| compound | case | functional | remark | result |
|---|---|---|---|---|
| binding of CN⁻ to [Fe(CN)2(H2O)4] in water to give [Fe(CN)3(H2O)3]⁻ and H2O | ligand, in any protonation state: cyanide | PBE0-D3(BJ)/SMD//B3LYP-D4 with 12 explicit outer waters | the same calculation in ωB97M-V/SMD missed its lab check; the method's mean absolute error on like measurements is 2.2 log units; a species may have a lower form | log10 of the binding constant at 25 °C 4.9 |
| conversion of [Hg(NH3)(H2O)5]²⁺ to [Hg(NH3)2(H2O)2]²⁺ in water with uptake of one NH3 and loss of 3 H2O | - | PBE0-D3(BJ)/SMD//B3LYP-D4 with 12 explicit outer waters | the same calculation in ωB97M-V/SMD missed its lab check; the method's mean absolute error on like measurements is 2.2 log units | log10 of the binding constant at 25 °C 9.1 |
| ligand exchange in water (C2H8N2 + [In(C2H8N2)(H2O)4]³⁺ ⇌ [In(C2H8N2)2(H2O)2]³⁺ + 2 H2O) | ligand, in any protonation state: ethylenediamine | PBE0-D3(BJ)/SMD//B3LYP-D4 with no outer waters | the same calculation in ωB97M-V/SMD missed its lab check; the method's mean absolute error on like measurements is 8.8 log units | log10 of the binding constant at 25 °C 16.6 |
| the aqueous equilibrium [V(H2O)6]³⁺ + Cl⁻ ⇌ [VCl(H2O)5]²⁺ + H2O | - | PBE0-D3(BJ)/SMD//B3LYP-D4 with 12 explicit outer waters | the same calculation in ωB97M-V/SMD missed its lab check; the method's mean absolute error on like measurements is 2.2 log units | log10 of the binding constant at 25 °C -0.9 |
| the aqueous equilibrium [Fe(H2O)6]³⁺ + C2H4NO2⁻ ⇌ [Fe(C2H5NO2)(OH)(H2O)4]²⁺ + H2O | ligand, in any protonation state: glycinate | r²SCAN-D4/SMD//B3LYP-D4 with no outer waters | the same calculation in ωB97M-V/SMD missed its lab check; the method's mean absolute error on like measurements is 8.8 log units | log10 of the binding constant at 25 °C 27.4 |
| ligand exchange [Cu(H2O)6]²⁺ + C2H2O2S²⁻ ⇄ [Cu(C2H2O2S)(H2O)3]⁰ + 3 H2O in aqueous medium | ligand, in any protonation state: thioglycolate | ωB97M-V/SMD//B3LYP-D4 with no outer waters | this method missed its lab check; the method's mean absolute error on like measurements is 8.1 log units | log10 of the binding constant at 25 °C 32.0; standard Gibbs energy of reaction at 25 °C -182.9 kJ/mol |
| [Al(H2O)6]^3+ + HO2^- <=> [Al(HO2)(H2O)5]^2+ + H2O (aqueous) | ligand, in any protonation state: peroxide | r²SCAN-D4/SMD//B3LYP-D4 with 12 explicit outer waters | the same calculation in ωB97M-V/SMD missed its lab check; the method's mean absolute error on like measurements is 1.9 log units | log10 of the binding constant at 25 °C 5.4 |
| [Y(H2O)8]3+ + C2H4NO2- = [Y(C2H4NO2)(H2O)6]2+ + 2 H2O (aqueous) | ligand, in any protonation state: glycinate | DLPNO-CCSD(T)/CBS//B3LYP-D4 plus ωB97M-V/SMD solvation with no outer waters | the same calculation in ωB97M-V/SMD missed its lab check; the method's mean absolute error on like measurements is 9.5 log units | log10 of the binding constant at 25 °C 11.6 |
| displacement of H2O from [Ru(H2O)6]³⁺ by C3H4N2 to form [Ru(C3H4N2)(H2O)5]³⁺ in aqueous solution | ligand, in any protonation state: pyrazole | r²SCAN-D4/SMD//B3LYP-D4 with no outer waters | the same calculation in ωB97M-V/SMD missed its lab check; the method's mean absolute error on like measurements is 8.8 log units | log10 of the binding constant at 25 °C 11.3 |
| [Ga(H2O)6]^3+ + H3SiO4^- <=> [Ga(H3SiO4)(H2O)5]^2+ + H2O (aqueous) | ligand, in any protonation state: silicate | ωB97M-V/SMD//B3LYP-D4 with 12 explicit outer waters | this method missed its lab check; the method's mean absolute error on like measurements is 1.8 log units | log10 of the binding constant at 25 °C 6.9; standard Gibbs energy of reaction at 25 °C -39.2 kJ/mol |
| ligand exchange in water (C2H8N2 + [Bi(H2O)8]³⁺ ⇌ [Bi(C2H8N2)(H2O)5]³⁺ + 3 H2O) | ligand, in any protonation state: ethylenediamine | r²SCAN-D4/SMD//B3LYP-D4 with 12 explicit outer waters | the same calculation in ωB97M-V/SMD missed its lab check; the method's mean absolute error on like measurements is 1.9 log units; a structure keeps a stray imaginary mode | log10 of the binding constant at 25 °C 9.6 |
| aqueous complexation reaction [Pd(NH2OH)(H2O)3]2+ + NH2OH = [Pd(NH2OH)2(H2O)2]2+ + H2O | ligand, in any protonation state: hydroxylamine | PBE0-D3(BJ)/SMD//B3LYP-D4 with 12 explicit outer waters | the same calculation in ωB97M-V/SMD missed its lab check; the method's mean absolute error on like measurements is 2.2 log units; a structure keeps a stray imaginary mode | log10 of the binding constant at 25 °C 10.7 |
| aqueous equilibrium [Al(SO4)(H2O)5]⁺ + SO4²⁻ ⇌ [Al(SO4)2(H2O)4]⁻ + H2O | ligand, in any protonation state: sulfate | ωB97M-V/C-PCM//B3LYP-D4 with no outer waters | the same calculation in ωB97M-V/SMD missed its lab check | log10 of the binding constant at 25 °C 21.5 |
| formation of [Cu(C5H8NO2)(H2O)] and 3 H2O from [Cu(H2O)4]⁺ and C5H8NO2⁻ in aqueous solution | ligand, in any protonation state: L-prolinate | ωB97M-V/SMD//B3LYP-D4 with 12 explicit outer waters | this method missed its lab check; the method's mean absolute error on like measurements is 1.8 log units | log10 of the binding constant at 25 °C 5.4; standard Gibbs energy of reaction at 25 °C -30.7 kJ/mol |
| the aqueous equilibrium [RuF3(H2O)3] + F⁻ ⇌ [RuF4(H2O)2]⁻ + H2O | - | r²SCAN-D4/SMD//B3LYP-D4 with no outer waters | the same calculation in ωB97M-V/SMD missed its lab check; the method's mean absolute error on like measurements is 8.8 log units | log10 of the binding constant at 25 °C 13.6 |
| the aqueous equilibrium [Zn(C2H7NO)(H2O)4]²⁺ + C2H7NO ⇌ [Zn(C2H7NO)2(H2O)2]²⁺ + 2 H2O | ligand, in any protonation state: ethanolamine | ωB97M-V/SMD//B3LYP-D4 with 12 explicit outer waters | this method missed its lab check; the method's mean absolute error on like measurements is 1.8 log units | log10 of the binding constant at 25 °C 3.4; standard Gibbs energy of reaction at 25 °C -19.1 kJ/mol |